Relaxed structures from a DFT study of the aqueous oxidation of the In-P bond of In(OH)2(H2O)-PH2 (a cluster model of InP) by H2O2; 4 further explicit waters, multistep oxidation

They can include metastable forms and fragments. Learned potentials proposed many of the starting structures.

The reactants' complex (16 H, 1 In, 9 O and 1 P atoms, singlet), relaxed in B3LYP-D4 in a continuum of water:
27
pbc="F F F"
O 1.043 -2.786 0.081
In -0.402 -1.7 -0.972
O -1.249 -0.614 0.621
O 1.063 -0.135 -1.551
P -1.774 -2.383 -2.947
O 2.563 0.04 0.691
O 2.967 -1.307 1.021
O -0.139 2.18 -2.043
O -0.48 3.013 2.202
O -1.873 1.948 -0.002
O 0.48 0.431 2.296
H 1.391 -3.51 -0.463
H -1.995 -1.094 1.012
H 1.674 0.012 -0.781
H 0.636 0.748 -1.765
H -1.059 -3.599 -3.13
H -2.779 -2.977 -2.134
H 1.845 0.23 1.364
H 2.228 -1.884 0.622
H -0.833 2.153 -1.325
H -0.63 2.168 -2.878
H 0.247 3.598 1.941
H -0.062 2.127 2.325
H -1.447 2.431 0.741
H -1.708 0.991 0.214
H -0.21 -0.031 1.723
H 0.502 -0.052 3.137

The products' complex (16 H, 1 In, 9 O and 1 P atoms, singlet), relaxed in B3LYP-D4 in a continuum of water:
27
pbc="F F F"
O 0.447 1.28 -0.351
In 1.445 -0.936 -1.373
O 2.063 -1.238 1.14
O -0.795 1.03 -3.69
P -1.102 -2.783 0.58
O -0.746 -2.065 -0.715
O -1.959 0.331 -1.287
O -0.873 -0.016 3.041
O 1.365 1.257 2.217
O -0.328 -2.384 1.826
O 0.876 2.907 -2.527
H 0.726 1.979 -0.987
H 1.248 -1.699 1.458
H 2.003 -0.346 1.545
H -0.241 0.275 -3.944
H -2.481 -2.612 0.821
H -0.953 -4.17 0.382
H 0.318 2.263 -3.03
H -1.68 -0.603 -1.136
H 1.741 1.904 2.832
H 0.555 0.882 2.653
H -1.004 -0.192 3.984
H 0.836 1.475 0.532
H -0.711 -0.904 2.628
H -1.266 0.727 -2.872
H 1.762 2.824 -2.91
H -1.246 0.819 -0.817

An intermediate (16 H, 1 In, 9 O and 1 P atoms, singlet), relaxed in B3LYP-D4 in a continuum of water:
27
pbc="F F F"
O 0.295 0.073 -1.579
In -0.392 1.215 0.149
O 1.245 2.458 0.331
O -0.302 -0.358 1.537
P -2.791 1.914 -0.323
O -2.578 -1.572 0.583
O -3.819 0.818 -0.062
O 3.656 1.353 0.188
O -1.38 -1.967 -1.822
O 2.646 -0.931 -0.968
O 1.482 -2.294 1.11
H 1.211 -0.321 -1.405
H 1.085 3.168 0.971
H -0.358 -0.03 2.448
H -1.775 -1.218 1.041
H -2.848 2.402 -1.648
H -3.063 3.092 0.41
H -3.105 -0.762 0.383
H 0.827 -1.573 1.334
H -2.042 -1.848 -2.519
H 3.988 1.195 1.085
H -1.88 -1.879 -0.965
H -0.323 -0.703 -1.738
H 2.336 -1.484 -0.208
H 3.087 -0.152 -0.547
H 2.026 -2.401 1.903
H 2.771 1.803 0.311

An intermediate (16 H, 1 In, 9 O and 1 P atoms, singlet), relaxed in B3LYP-D4 in a continuum of water:
27
pbc="F F F"
O -1.373 1.547 0.177
In -0.151 0.828 -1.359
O -0.4 1.906 -3.106
O -2.024 -0.461 -1.898
P 1.343 -1.243 -1.167
O 0.879 -2.311 -0.163
O -1.876 -2.296 0.024
O 1.602 2.177 -0.581
O 0.724 -1.051 2.3
O -1.916 -0.306 1.935
O 2.189 1.18 1.808
H -0.917 2.274 0.627
H 0.452 2.274 -3.386
H -1.945 -0.88 -2.77
H -2.049 -1.213 -1.232
H 2.666 -0.827 -0.89
H 1.514 -1.801 -2.456
H 0.804 -1.582 1.472
H -0.896 -2.409 -0.018
H 1.854 1.84 0.329
H 1.337 3.103 -0.461
H -0.222 -0.777 2.31
H -1.759 0.46 1.293
H -2.608 -0.022 2.55
H -2.008 -1.678 0.78
H 3.117 0.915 1.892
H 1.662 0.354 1.991

An intermediate (16 H, 1 In, 9 O and 1 P atoms, singlet), relaxed in B3LYP-D4 in a continuum of water:
27
pbc="F F F"
O -0.113 -0.233 -2.141
In 0.228 0.683 -0.296
O 1.174 2.53 -0.045
O -0.115 -0.605 1.348
P -2.287 1.69 -0.283
O -2.48 -1.634 0.634
O -3.454 0.667 0.136
O 3.654 1.982 0.677
O -1.713 -2.334 -1.895
O 2.387 -0.173 -0.439
O 1.888 -2.341 1.138
H 0.731 -0.536 -2.509
H 0.587 3.161 0.398
H -0.174 -0.094 2.17
H -1.598 -1.329 0.991
H -2.721 2.247 -1.505
H -2.477 2.809 0.557
H -3.1 -0.284 0.345
H 1.107 -1.758 1.36
H -2.417 -2.237 -2.554
H 3.739 1.927 1.64
H -2.264 -1.975 -0.272
H -1.11 -1.543 -2.033
H 2.404 -1.001 0.106
H 2.998 0.467 0.005
H 2.399 -2.414 1.958
H 2.729 2.328 0.51

An intermediate (16 H, 1 In, 9 O and 1 P atoms, singlet), relaxed in B3LYP-D4 in a continuum of water:
27
pbc="F F F"
O 0.28 0.874 2.872
In -0.014 0.072 0.666
O 1.005 1.826 0.068
O -1.907 1.023 0.459
P 0.059 -1.22 -1.715
O 0.238 2.135 -2.435
O 0.321 -0.334 -3.033
O 2.16 -0.798 1.093
O -2.42 2.264 -1.794
O -0.643 -1.698 1.67
O 1.347 -3.353 1.312
H -0.383 0.51 3.483
H 1.961 1.712 0.164
H 2.766 -0.636 0.352
H -2.614 0.408 0.704
H 1.022 -2.247 -1.8
H -1.096 -1.98 -2.009
H 0.598 2.082 -1.494
H 0.295 0.684 -2.833
H -2.267 1.796 -0.911
H 0.18 1.838 2.931
H -0.731 2.289 -2.298
H 0.497 -2.836 1.482
H 2.068 -1.786 1.16
H -1.511 -1.962 1.327
H 1.552 -3.804 2.144
H -2.764 3.14 -1.565

An intermediate (16 H, 1 In, 9 O and 1 P atoms, singlet), relaxed in B3LYP-D4 in a continuum of water:
27
pbc="F F F"
O -1.453 -0.876 -1.189
In -1.135 -0.309 0.932
O -0.114 -2.078 1.392
O -1.212 1.22 -2.796
P -3.146 0.71 1.998
O 0.605 0.85 0.426
O 1.318 1.25 1.629
O 2.267 -1.217 2.236
O 2.333 -0.422 -1.187
O -0.224 2.965 -0.957
O 0.624 -2.613 -1.208
H -0.731 -1.527 -1.408
H -0.621 -2.655 1.983
H 2.364 0.07 -2.021
H -2.062 1.521 -3.15
H -2.766 2.017 1.582
H -2.501 0.817 3.262
H 0.11 2.23 -0.369
H 1.767 0.4 1.891
H 1.406 -1.633 1.945
H 2.92 -1.506 1.581
H 1.711 0.094 -0.603
H -1.37 -0.104 -1.826
H -0.919 3.403 -0.442
H -0.912 1.938 -2.178
H 1.316 -1.914 -1.284
H 0.425 -2.632 -0.241

An intermediate (16 H, 1 In, 9 O and 1 P atoms, singlet), relaxed in B3LYP-D4 in a continuum of water:
27
pbc="F F F"
O -1.711 -0.759 -0.158
In -0.031 0.514 -0.439
O 1.449 -0.368 2.797
O -0.052 -0.369 -2.674
P 1.859 2.116 -0.905
O 0.199 -2.39 0.638
O 1.111 -1.288 0.324
O -0.457 1.275 1.741
O -2.994 0.271 1.896
O 1.892 -2.136 -2.068
O -1.741 2.057 -1.137
H -2.147 -0.953 -1
H 1.448 -0.755 1.873
H 0.69 -1.032 -2.64
H 0.227 0.302 -3.318
H 2.425 1.962 0.391
H 2.68 1.115 -1.492
H 2.313 0.058 2.896
H -0.675 -1.991 0.366
H -1.359 0.959 1.998
H 0.189 0.771 2.299
H -2.633 -0.206 1.091
H -3.165 -0.42 2.553
H 1.724 -1.848 -1.122
H 2.786 -1.826 -2.275
H -1.477 2.985 -1.024
H -2.551 1.956 -0.61

An intermediate (16 H, 1 In, 9 O and 1 P atoms, singlet), relaxed in B3LYP-D4 in a continuum of water:
27
pbc="F F F"
O -1.312 -0.236 -1.508
In -1.307 0.094 0.825
O -0.007 -1.555 0.98
O 0.655 1.583 -2.104
P -3.785 0.17 1.186
O 0.002 1.767 0.417
O 1.093 1.869 1.374
O 2.408 -0.366 0.737
O 2.352 -0.626 -2.065
O -0.574 0.627 3.077
O 0.284 -2.452 -1.474
H -0.85 -1.095 -1.671
H -0.18 -2.078 1.777
H 1.814 0.185 -2.2
H 0.612 2.425 -2.58
H -3.984 1.101 0.129
H -3.694 1.173 2.19
H 0.167 1.213 2.782
H 1.682 1.099 1.117
H 2.524 -0.421 -0.24
H 1.576 -0.888 0.895
H 0.058 -3.378 -1.646
H -0.716 0.44 -1.912
H -1.211 1.213 3.517
H 0.511 1.786 -1.13
H 1.688 -1.344 -1.985
H 0.195 -2.305 -0.487

An intermediate (16 H, 1 In, 9 O and 1 P atoms, singlet), relaxed in B3LYP-D4 in a continuum of water:
27
pbc="F F F"
O 1.094 0.381 -0.982
In -0.475 -0.895 -0.327
O -1.819 0.437 0.569
O 0.531 -1.296 1.675
P -0.875 -3.177 -1.267
O -1.312 0.18 -2.609
O -0.147 0.778 -3.221
O 1.062 2.53 0.59
O 0.798 1.091 2.882
O 2.98 -2.331 1.125
O -2.442 2.174 -1.283
H 1.944 -0.083 -1
H -1.393 0.823 1.35
H 1.438 -1.669 1.522
H 0.652 -0.437 2.169
H -2.211 -2.876 -1.65
H -1.25 -3.725 -0.009
H -1.808 0.975 -2.247
H 0.509 0.704 -2.455
H 0.255 3.01 0.349
H 1.091 1.745 -0.032
H 0.851 1.694 2.094
H -0.008 1.353 3.353
H 2.922 -3.283 0.947
H 3.289 -1.947 0.288
H -3.404 2.26 -1.345
H -2.268 1.583 -0.484

The reactants' complex (16 H, 1 In, 9 O and 1 P atoms, singlet), relaxed in B3LYP-D4 in a continuum of water:
27
pbc="F F F"
O 1.772 -0.602 0.124
In -0.074 -1.031 -0.817
O -1.61 0.056 0.16
O 0.231 0.996 -1.972
P -0.45 -2.615 -2.724
O 1.251 2.525 0.071
O 2.479 1.871 0.459
O -2.459 1.592 -1.851
O -0.474 -2.544 1.027
O 0.923 -0.845 2.678
O -0.418 1.576 1.931
H 2.469 -1.183 -0.217
H -2.229 -0.555 0.588
H 0.63 1.615 -1.308
H -0.68 1.349 -2.12
H 0.726 -2.197 -3.407
H 0.198 -3.697 -2.064
H 0.623 2.288 0.815
H 2.263 0.891 0.294
H -2.29 1.047 -1.031
H -2.669 2.482 -1.531
H 0.039 -3.363 0.939
H -0.06 -2.055 1.784
H 1.409 -0.766 1.815
H 0.402 -0.016 2.696
H -0.958 1.015 1.288
H -1.046 2.166 2.374
